At the r²SCAN level, LaMg2Au4Zn (space group R-3m) shows an absorption cross section per unit volume of a small sphere in water from 400 to 700 nm of 16 μm²/μm³ and an absorption cross section per unit volume of a small sphere in water from 700 to 1350 nm of 4.2 μm²/μm³.
At the r²SCAN level, the niobium nickel germanide NbNi<sub>15</sub>Ge<sub>4</sub> (space group P4/mmm) shows an absorption cross section per unit volume of a small sphere in water from 400 to 700 nm of 14 μm²/μm³ and an absorption cross section per unit volume of a small sphere in water from 700 to 1350 nm of 2.4 μm²/μm³.
At the r²SCAN level, Ag<sub>3</sub>Au intermetallic (space group Pmmn) shows an absorption cross section per unit volume of a small sphere in water from 400 to 700 nm of 43 μm²/μm³ and an absorption cross section per unit volume of a small sphere in water from 700 to 1350 nm of 0.84 μm²/μm³.
At the r²SCAN level, Pd4BiAs (space group C2/c) shows an absorption cross section per unit volume of a small sphere in water from 400 to 700 nm of 17 μm²/μm³ and an absorption cross section per unit volume of a small sphere in water from 700 to 1350 nm of 5.7 μm²/μm³.
According to r²SCAN, YScAl2 (space group P4/mmm) has an absorption cross section per unit volume of a small sphere in water from 400 to 700 nm of 13 μm²/μm³ and an absorption cross section per unit volume of a small sphere in water from 700 to 1350 nm of 2.9 μm²/μm³.
According to r²SCAN, the titanium copper silicide TiCu<sub>2</sub>Si<sub>2</sub> (space group I4/mmm) has an absorption cross section per unit volume of a small sphere in water from 400 to 700 nm of 13 μm²/μm³ and an absorption cross section per unit volume of a small sphere in water from 700 to 1350 nm of 4.5 μm²/μm³.
At the r²SCAN level, Ca<sub>2</sub>MgAg<sub>3</sub> intermetallic (space group P-3m1) shows an absorption cross section per unit volume of a small sphere in water from 400 to 700 nm of 45 μm²/μm³ and an absorption cross section per unit volume of a small sphere in water from 700 to 1350 nm of 2.3 μm²/μm³.
At the r2SCAN+rVV10 level, Sr3AgN (space group Pm-3m) shows an absorption cross section per unit volume of a small sphere in water from 400 to 700 nm of 19 μm²/μm³ and an absorption cross section per unit volume of a small sphere in water from 700 to 1350 nm of 25 μm²/μm³.
At the r²SCAN level, YNiCuIn (space group F-43m) shows an absorption cross section per unit volume of a small sphere in water from 400 to 700 nm of 27 μm²/μm³ and an absorption cross section per unit volume of a small sphere in water from 700 to 1350 nm of 5.6 μm²/μm³.
At the r²SCAN level, TbFe2B2 (space group No. 139) shows an absorption cross section per unit volume of a small sphere in water from 400 to 700 nm of 16 μm²/μm³ and an absorption cross section per unit volume of a small sphere in water from 700 to 1350 nm of 5.5 μm²/μm³.
According to r²SCAN, La<sub>2</sub>Ge<sub>3</sub>Si (space group Imm2) has an absorption cross section per unit volume of a small sphere in water from 400 to 700 nm of 18 μm²/μm³ and an absorption cross section per unit volume of a small sphere in water from 700 to 1350 nm of 4.7 μm²/μm³.
According to r²SCAN, Ca3Cu4Zn2 (space group C2/m) has an absorption cross section per unit volume of a small sphere in water from 400 to 700 nm of 34 μm²/μm³ and an absorption cross section per unit volume of a small sphere in water from 700 to 1350 nm of 4.3 μm²/μm³.